DFT results

With transition-state theory with Eckart tunneling on ωB97M-V//ωB97X-D3(BJ), we obtain for the gas-phase protolysis Rh(EtCp)(chd) + HI → Rh(chd)I + EtCpH (EtCpH: 1-ethylcyclopentadiene, chd: 1,3-cyclohexadiene) (remark: this method missed its lab check on rates) a log10(k∞/k_coll) at 100 °C of -12.6, a log10(k∞/k_coll) at 200 °C of -10.9, a log10(k∞/k_coll) at 300 °C of -9.7 and a log10(k∞/k_coll) at 400 °C of -8.9.

Calculations on the gas-phase abstraction Sc(MeCp)3 + OH → Sc(cyclo[C(CH2)CHCHCHCH])(MeCp)2 + H2O with transition-state theory with Eckart tunneling on ωB97M-V//ωB97X-D3(BJ) (remark: not checked against measurements; in ωB97M-V at 300 °C it's limited by collisions, so only an upper bound; overstated, as the saddle lies below the reactants) yield a log10(k∞/k_coll) at 100 °C of 0.0, a log10(k∞/k_coll) at 200 °C of 0.0, a log10(k∞/k_coll) at 300 °C of 0.0 and a log10(k∞/k_coll) at 400 °C of 0.0.